MgHgZnCdS4 (Cm) | PBEsol | mean distance from Hg to its 4 nearest neighbours: 2.550 Å | mean distance from Mg to its 4 nearest neighbours: 2.435 Å
monoclinic magnesium mercury selenide MgHgSe2 (No. 8) | r2SCAN | mean distance from Hg to its 4 nearest neighbours: 2.680 Å
ZnHg2Te3 (Cmc21) | r2SCAN | mean distance from Hg to its 4 nearest neighbours: 2.846 Å
monoclinic MgHg3O2S2 (No. 5) | r2SCAN | mean distance from Hg to its 4 nearest neighbours: 2.426 Å | mean distance from Mg to its 4 nearest neighbours: 2.212 Å
monoclinic magnesium zinc mercury telluride Mg2ZnHgTe4 (No. 6) | PBEsol | mean distance from Hg to its 4 nearest neighbours: 2.815 Å | mean distance from Zn to its 4 nearest neighbours: 2.652 Å
monoclinic Cd2Hg4S3Se3 (No. 8) | r2SCAN | mean distance from Hg to its 4 nearest neighbours: 2.626 Å